Simulation summary

Q: What does HSE give for InGa3Al2As6 (space group C2)?
A: The calculated smallest valence-to-conduction band gap at the same k-point is 1.586 eV.

Q: What does r²SCAN give for the (010) surface of lithium thallium bromide (Li₃Tl₂Br₅) (space group C2/m) (thickness t = 4.2 Å)?
A: The ionization potential is 6.73 eV.

Task: estimate the r2SCAN+rVV10 result for Cd substituting for Al in TiMnFeAl (space group F-43m) (1 in 8) (remark: doubtful).
Answer: density of states within about 0.4 eV of the Fermi energy 0.590 states/eV per atom, spin polarization near EF -13.33 %, total spin magnetic moment of the cell 32.84 μ_B and largest on-site spin moment 3.376 μ_B

Q: What does GGA-PBEsol give for GaAl3BAs5 (space group R3m)?
A: The Debye temperature (elastic) is 382.5 K.

Q: What does HSE06+D3 give for ordered SnS₀.₅Se₁.₅ (space group Cm)?
A: The calculated smallest valence-to-conduction band gap at the same k-point is 1.710 eV.

Task: estimate the r2SCAN+rVV10 result for ordered WS₀.₂₅Te₁.₇₅ (space group P1).
Answer: calculated largest energy gap near the Fermi level 0.739 eV and calculated E_gap (HOMO-LUMO) 0.739 eV

Task: estimate the HSE result for Zn₅CdS₂SeTe₃ (space group Cm).
Answer: ΔEf -0.71 eV atom⁻¹

Task: estimate the N12 result for the V_Ag[0] defect (16-fold site) in SrAg₅ intermetallic (space group F-43m) (Ag-rich case, periodic cell with 24 atoms) (remark: doubtful: it includes the strain energy of another functional's geometry).
Answer: defect formation energy 0.88 eV